DFT results

rev-vdW-DF2 predicts that an ordered monolayer of the silanetriol C11H27NO3Si (O-H* + R-Si(OH)3 → O-Si(OH)2R* + H2O, R = 11-aminoundecyl) on hydroxylated (0001) surface of α-quartz SiO2 (geminal silanols, 9.7 OH/nm²) (coverage 3.25 molecules nm⁻², 2 per surface cell) (remark: the silanes aren't cross-linked) has a n(gauche) for the tail bonds of 0 per cell, an average number of bonds to the surface of 1 per molecule and a mean bonding distance between silicon in the molecule and oxygen in the surface of 1.69 Å.
DD-r2SCAN predicts that Ca on Hf's site next to interstitial Cu in monoclinic HfO2 [P21/c] (in its lowest form at each charge) (remark: not checked against measurements) has an E(1+/0) - E_VBM of 1.40 eV, a dε(+1/0)/dP, referenced to the VBM of 3 meV/GPa and a pressure derivative of the (+1/0) level depth below the conduction-band minimum of 5 meV/GPa.